r²SCAN run on TiNb2Rh9 (space group P4/mmm) finished: average interband ε₂ between 800 and 2500 nm = 37
r²SCAN run on LaPd3O4 (space group Pm-3n) finished: incompressibility = 182 GPa
r2SCAN+rVV10 run on CsIn7S9 (space group Pmmn) finished: In–S nearest-neighbor distance = 2.42 Å, Cs–S nearest-neighbor distance = 3.38 Å
r²SCAN run on Mg6IrGa2 (space group P-62m) finished: Ir 5d projected DOS at the Fermi level (states/eV per Ir atom) = 0.21, Ga 4s projected DOS at the Fermi level (states/eV per Ga atom) = 0.047, Ga 4p projected DOS at the Fermi level (states/eV per Ga atom) = 0.51
r2SCAN+rVV10 run on InSn5Se6 (space group C2/m) finished: plasma frequency = 2.83 eV, √⟨v_F²⟩ = 5.58 ×10⁵ m/s, product of resistivity and mean free path = 36.2 ×10⁻¹⁶ Ω m², lowest free-carrier plasma energy = 2.66 eV, plasma frequency along the direction where it is highest = 3.11 eV, ρ0λ along the best axis = 30.1 ×10⁻¹⁶ Ω m²
r²SCAN run on W2N (space group P63/mmc) finished: W–N nearest-neighbor distance = 2.18 Å
r2SCAN+rVV10 shifted to the HSE06 gap run on InI2F (space group Immm) finished: refractive index in the long-wavelength limit = 2.12, ion-clamped dielectric constant = 4.48, 589 nm refractive index = 2.23, Δn(λ → ∞) = 0.408, birefringence (λ = 589 nm) = 0.481, photon energy at which the direct absorption coefficient reaches 1 μm⁻¹ = 2.93 eV
r2SCAN+U run on Ce2SF4 (space group R-3m) finished: principal EFG component Vzz at the S site = -1.21 ×10²¹ V/m², asymmetry parameter η of the S EFG tensor = 0.12, S quadrupolar coupling constant CQ (absolute value) = 2.02 MHz, position of the highest-frequency peak in the sulfur NQR spectrum = 1.01 MHz